DFT results

Calculations on O8SSeTe2 (space group Cm, #8) with r2SCAN+D4 (remark: doubtful: the cell and its end members may not have kept one structure) yield an energy of mixing from TeSO4 and TeSeO4 in the Ima2 structure of -1.250 meV/atom.